DFT results

Within PBE0-D3(BJ)//ωB97X-D3(BJ), the reaction SiCl(NH2)3(g) + e⁻ → Si(NH2)3⁺(g) + Cl(g) + 2e⁻ (remark: not checked against measurements) is found to have a thermochemical threshold E_th(0 K) of 10.42 eV.

Within r²SCAN, an In atom (neighbours O at 2.06, 2.09, 2.13, 2.16 and 2.35 Å; nearest metal In at 3.24 Å; 2.16 Å from the defect) at an O vacancy (charge +1; the missing O was bonded to 3 In; nearest metals In at 1.8 Å, In at 2.0 Å, In at 2.2 Å, In at 3.6 Å and In at 3.6 Å) in non-crystalline In-Zn oxide of metal composition In:Zn = 5:1 (remark: not checked against measurements; a learned potential made the glass; this method's Ga and In couplings were 30 to 70% too small in two measured radicals; the isotropic part lacks core polarization; this form is never the stable one in HSE06) is found to have an isotropic ¹¹⁵In HFCC of -28.2 MHz, a smallest-magnitude eigenvalue of the In-115 hyperfine matrix of 0.9 MHz, a second-strongest principal hyperfine coupling to the indium-115 nucleus of -40.3 MHz and a largest-magnitude principal value of the ¹¹⁵In hyperfine tensor of -45.0 MHz.

Si3N4/Si(001) interface with a nearby nitrogen vacancy (2.1 Å into the amorphous Si3N4 from interface 1, total charge +2, reaction: H in the N vacancy → the vacancy + H on a nearby anion) was studied in r2SCAN + harmonic transition-state theory (remark: one path at one site in one model; the products have a lower arrangement; only H's modes are counted; no tunnelling; not checked against measurements), where its ratio of reverse rate constants for H and D, k_r(H)/k_r(D), at 125 °C equals 4.9 and its ratio of reverse rate constants for H and D, k_r(H)/k_r(D), at 400 °C equals 2.6.

the isolated neutral Ru–Tl diatomic system (lowest electronic state found, relative to the separate atoms) was studied in scalar-relativistic MP2 (remark: not checked against measurements; lacks spin-orbit coupling, which matters here), where its interatomic potential at 2.4 Å equals -1.812 eV.

The etch step *PtO + *O → PtO2(g) (the Pt is an adatom, and takes O from the terrace) on Pt(111) with 8.4 O per nm² on its terrace (1.07 nm² cell) was studied in r2SCAN+rVV10, where its ZPE(separated products) − ZPE(reactants) equals -0.04 eV.

Within RPBE//rev-vdW-DF2, the reaction H2O* → OH* + H* on Ru(0001) precovered with 11.8 O per nm² (1.02 nm² cell) (remark: not checked against measurements; the layer rearranges into a higher form than its reference, and a lower one may exist) is found to have an energy of reaction with all species adsorbed separately of 1.10 eV.

Within r2SCAN with HSE06 band edges, Ta_Si in α-silicon nitride (on the 6c site with 4 N neighbours at a mean 1.74 Å) (remark: this method missed its lab check on levels) is found to have a zero-phonon line for hole capture in charge state 0 of 3.59 eV, a lattice relaxation energy for hole capture by the 0 charge state of 0.72 eV, an average phonon energy for hole capture in charge state 0 of 111 meV, a Huang–Rhys factor S (lower bound, hole capture, q = 0) of 6.5, a classical nonradiative hole-trapping barrier (defect charge 0 before capture) of 2.88 eV and an emission linewidth at room temperature for hole capture by the 0 charge state of 0.67 eV.

fcc Cu Σ11 (113)[1-10] symmetric tilt grain boundary containing W solute (one solute atom per 0.85 nm²) was studied in RPBE (remark: only its sign in r2SCAN was checked against measurements), where its free-surface minus interface segregation energy per solute atom (Rice-Wang, negative = embrittling), with the most stable site on either fracture surface equals -0.12 eV.

Within transition-state theory on HSE06-D3(BJ)//r2SCAN+rVV10, tricarbonyl(1,3-cyclohexadiene)ruthenium adsorbed on a full inhibitor layer of bis(dimethylamino)dimethylsilane (bound by SiMe2(NMe2)2 + H* → SiC4H12N* + C2H7N; 0.7 per nm²) on methyl-terminated amorphous SiO2 with residual OH (2.8 Si-CH3 and 1.4 OH per nm²), a model of SiOCH (1.45 nm² cell, gas at 10 Pa) (remark: not checked against measurements; one patch of a glass that a learned potential made; the slab may have a lower form; with estimated vibrations) is found to have a log10 of the equilibrium fractional coverage by the intact molecule at 250 °C, ignoring reactions of -8.3.

Mo–O bond scission in MoO2(OH)-OMoO2OH, a molecular model of MoO3, via acidic hydrolysis with H3O⁺ in water (3 further explicit waters, etchant at 1 mol/L, hydrolysis) was studied in r2SCAN-D4/SMD//B3LYP-D4 (remark: this method missed its lab check; rough, as its top isn't a saddle; probably too high, as the hydronium must stay beside the bond; the metal has fewer neighbors than in many solids, so may react far more easily than its film; the metal may hold too few waters; ωB97M-V's barriers on metals are below measured ones; forms with a further bridge, which can be much lower, were left out), where its overall free-energy barrier ΔG‡ (25 °C, largest climb from the reactants or any earlier minimum) equals 47.7 kJ/mol and its log10(k_Eyring/s⁻¹) per bond at 25 °C with 1 mol/L etchant equals 4.4.

Within r2SCAN + harmonic transition-state theory, O vacancy in the vicinity of the a-InGaZnO4/a-Al2O3 interface (2.5 Å into the amorphous InGaZnO4 from interface 2, total charge +2, reaction: H in the O vacancy + H on a nearby anion → the vacancy + H2) (remark: one path at one site in one model; an end point may not be fully relaxed; the reactants have a lower arrangement; only H's modes are counted; no tunnelling; not checked against measurements) is found to have a hydrogen/deuterium rate ratio of the forward reaction at 125 °C of 2.5 and a hydrogen/deuterium rate ratio of the forward reaction at 400 °C of 1.9.

Within LAK on r2SCAN geometries, an O atom (bonded to 1 In, 1 Ga and 2 Zn; 3.91 Å from the defect) at an O vacancy (charge +2; the missing O was bonded to 3 Ga and 1 Zn; nearest metals Ga at 2.1 Å, Zn at 2.3 Å, Ga at 2.4 Å, Ga at 2.4 Å and Ga at 3.1 Å) in reduced-density amorphous InGaZnO4 (ρ = 5.53 g cm⁻³) (remark: such values missed their lab check; a learned potential made the glass) is found to have an electric quadrupole coupling constant C_Q of the O-17 nucleus of -1.86 MHz.

Within RPBE//rev-vdW-DF2, SiI2(ads) → SiI(ads) + I(ads) on Si-terminated Mo3Si(110) (remark: not checked against measurements) is found to have an energy of reaction with all species adsorbed separately of -0.31 eV.

An O atom (bonded to 4 In and 1 Zn; 3.89 Å from the defect) at interstitial H (charge -1; as H on metal; nearest metals Zn at 1.6 Å, In at 2.0 Å, Zn at 2.8 Å, Zn at 3.5 Å and Zn at 3.6 Å) in amorphous multicomponent oxide with In, Ga and Zn cations in a mole ratio of 2:1:2 was studied in r²SCAN (remark: such values missed their lab check; a learned potential made the glass; usually not the lowest form at this charge; the sign means little, as η is near 1), where its electric quadrupole coupling constant C_Q of the O-17 nucleus equals -1.33 MHz and its EFG asymmetry parameter η equals 0.93.

Within RPBE, B2 ruthenium monosilicide is found to have a percentage deviation of the relaxed volume from the rev-vdW-DF2 result of 1.9 %.

Within HSE, Al on Te's site in free-standing monolayer 2H-MoTe2 (remark: such sites, shapes and spins missed their lab check) is found to have a nearest-neighbor distance of the Al atom (to Mo) in the +1 charge state of 2.55 Å, a Bader charge on Al (q = +1) of 1.08 e, a net magnetic moment from spin at q = 0 of 1 μ_B, a nearest-neighbor distance of the Al atom (to Mo) in the 0 charge state of 2.49 Å, a Bader charge on Al (q = 0) of 1.26 e and a net magnetic moment from spin at q = -1 of 0.0 μ_B.

Within rev-vdW-DF2, IrH(CO)3 adsorbed on Al/Ir-terminated IrAl(110) (remark: some starts fell apart, so it may be short-lived) is found to have an adsorbate net charge from Bader charge analysis of -0.98 e, a ΔΦ_ads at an area of 1.02 nm² per adsorbate of 0.39 eV and a highest harmonic vibrational frequency of the adsorbate of 2026 1/cm.

O2 on the TiN(111) surface passivated by 1 ML of oxygen in the next nitrogen lattice sites, a third of it O-H groups and the rest bare O (coverage 1.08 per nm², intact) was studied in vdW-DF2 (remark: not checked against measurements; an idealized termination; at best metastable, as a reacted form is lower in r2SCAN+rVV10; a bond of the surface opens), where its electronic adsorption energy ΔE_ads, exothermic negative equals -3.13 eV.

single Ni atom on S-deficient freestanding monolayer 1T-SnS2, one S atom removed from the top surface (at the transition state for passing through) was studied in r2SCAN+rVV10, where its out-of-plane position relative to the sheet center plane equals 0.51 Å, its Bader effective charge of Ni, positive for electron loss equals -0.05 e, its Hirshfeld atomic spin moment, Ni equals 0.00 μ_B, its total spin magnetic moment equals 0 μ_B, its closest Ni–S distance equals 2.36 Å and its closest Ni–Sn distance equals 2.40 Å.

H3PO4-assisted hydrolysis of the Si–N bond in the silicon nitride cluster model Si(NH2)2(OH)-NHSiH3 in aqueous solution (3 further explicit waters, etchant at 1 mol/L, associative path) was studied in ωB97M-V/SMD//B3LYP-D4 (remark: this method missed its lab check; the change with temperature is unreliable; probably overstates the barrier, as another protonated group would leave first; ωB97M-V's Si-N barriers are far below those from measured etch rates), where its overall free-energy barrier ΔG‡ (80 °C, largest climb from the reactants or any earlier minimum) equals 49.2 kJ/mol, its log10(k_Eyring/s⁻¹) per bond at 80 °C with 1 mol/L etchant equals 5.6, its overall free-energy barrier ΔG‡ (160 °C, largest climb from the reactants or any earlier minimum) equals 51.8 kJ/mol and its log10(k_Eyring/s⁻¹) per bond at 160 °C with 1 mol/L etchant equals 6.7.

Within r2SCAN+rVV10, tetragonal (P42/nmc) ZrO2 with Y on 6.25% of the cation sites, Ga on 6.25% of the cation sites and compensating vacancies on 3.12% of the O sites (stress-free, one quasi-random Zr28Y2Ga2O62 cell) is found to have a mean atomic charge of Y from Bader analysis of 2.27 e, a mean atomic charge of Zr from Bader analysis of 2.69 e, a mean atomic charge of Ga from Bader analysis of 1.99 e and a mean atomic charge of O from Bader analysis of -1.35 e.

Within r²SCAN, Gd_Hf in t-hafnium oxide (remark: this charge state isn't settled) is found to have a gadolinium Bader net charge at a total defect charge of +1 of 2.22 e.

Within one-shot HSE06 on r2SCAN+rVV10 orbitals and geometries, a free-standing (111) film of 5 cation layers cut from polar orthorhombic (Pca21) ZrO2 (polar axis c, with 2 H2O taken up on each face and 1 × (H⁺ taken off on the positive face and H⁺ added on the negative face) per 46 Å² cell) (remark: not checked against measurements; sensitive to the arrangement of H; the k-mesh can miss a band edge) is found to have a bulk-referenced electron affinity (positive polarization face) of 1.24 eV and an electron affinity χ of the negatively poled surface, referenced to the bulk conduction band minimum of 1.72 eV.

Within RPBE//r2SCAN+rVV10, the reaction Si3H8(g) → SiH(SiH3)2* + H* (dissociative adsorption) at the two atoms of the upper terrace's last dimer (bare Si and bare Si) on otherwise H-covered Si(001)-2×1 with rebonded SB steps (4.73 nm² cell) (remark: not checked against measurements) is found to have an adsorption energy prior to reaction, negative for binding of 0.34 eV and a reaction energy ΔE, separated reactants → product of -1.68 eV.

Within ωB97M(2)//PBE0-D3(BJ), the gas-phase reaction GaMe2(NEt2) → GaMe(NEt2) + Me (remark: not checked against measurements) is found to have a bond dissociation energy at 298 K (as an enthalpy) of 326.6 kJ/mol.

Randomly located tungsten vacancy defects (V_W) in WC (tungsten carbide) [P-6m2, #187] (5.9 per 100 lattice sites, or 12% of the W sites) was studied in GGA-PBEsol (remark: some light atoms bonded to each other), where its electronic density of states at the Fermi energy, N(E_F) equals 0.29 states/(eV atom).

the aqueous cleavage of the Si-N bond of Si(NHSiH3)2F-NHSiH3 (a cluster model of silicon nitride) by HF with H3PO4 (3 further explicit waters, etchant at 1 mol/L, its parts already together, associative path) was studied in ωB97M-V/C-PCM//B3LYP-D4 (remark: this method missed its lab check), where its ΔG of the reactant complex vs. separated reactants (25 °C) equals 29.8 kJ/mol, its Gibbs energy of activation for TS1 measured from the separated reactants (Si-F formation and H transfer, 25 °C) equals 49.8 kJ/mol, its Gibbs free energy of the first intermediate (adduct) relative to the separated reactants at 25 °C equals -3.7 kJ/mol, its ΔG(TS2, 2 H transfers) vs. separated reactants at 25 °C equals 23.8 kJ/mol, its Gibbs energy ΔG of the 2nd intermediate (addition complex) relative to the infinitely separated reactants at 25 °C equals 14.2 kJ/mol and its Gibbs free energy of TS3 (Si-O bond formation) relative to the separated reactants at 25 °C equals 19.0 kJ/mol.

a single Ru atom adsorbed on Mo(100) was studied in transition-state theory on RPBE with PBEsol's prefactor (remark: the same calculation in r2SCAN+rVV10 missed its lab check on barriers), where its adatom hop rate per path along the second-easiest diffusion direction at 25 °C equals 1.3e-06 s⁻¹, its adatom hop rate per path along the second-easiest diffusion direction at 100 °C equals 0.0059 s⁻¹, its adatom hop rate per path along the second-easiest diffusion direction at 250 °C equals 85 s⁻¹ and its adatom hop rate per path along the second-easiest diffusion direction at 400 °C equals 17000 s⁻¹.

C_S in molybdenite (molybdenum disulfide) [P63/mmc, #194] (2H polytype, at the measured lattice, charge 0, C3v symmetry, local vibrational mode: the 2nd highest of 2) was studied in r²SCAN, where its harmonic frequency equals 610 1/cm and its harmonic LVM frequency (defect carbon as ¹³C instead of ¹²C) equals 590 1/cm.

Within r2SCAN-D4/SMD//B3LYP-D4, aqueous-phase Si–H scission of SiH2F-H by the OH⁻ ion (3 further explicit waters, etchant at 1 mol/L, associative path) (remark: this method missed its lab check; no saddle was found, so a constrained structure stands in for it; in ωB97M-V/SMD it lies below a neighboring minimum, so is no barrier from that side) is found to have a Gibbs energy of activation for TS1 measured from the separated reactants (Si-O formation and H transfer, 25 °C) of 28.9 kJ/mol.

the gas-phase dissociative electron attachment e⁻ + Mo(O)Me → MoO⁻ + CH3 was studied in PBE0-D3(BJ)//ωB97X-D3(BJ) (remark: not checked against measurements; a ground state's spin is unsure), where its thermochemical threshold E_th(0 K) equals 1.88 eV.

Within r²SCAN, V_O–Ga_Sn in rutile tin dioxide (charge +1) is found to have a ⟨q_Bader⟩ over 4 O atoms at 2.1 Å from the defect centre of -1.28 e, a net atomic charge from Bader analysis for one O atom 3.0 Å from the center of the defect of -1.29 e, a Sn Bader charge averaged over 2 atoms of the type with the lower signed value among 2 types 3.2 Å from the defect center of 2.49 e, a mean Bader charge on the 2 Sn atoms in the higher-valued of 2 groups at 3.2 Å from the defect centre of 2.57 e, a net atomic charge from Bader analysis for one O atom 3.4 Å from the center of the defect of -1.27 e and a ⟨q_Bader⟩ over 2 O atoms at 3.5 Å from the defect centre of -1.28 e.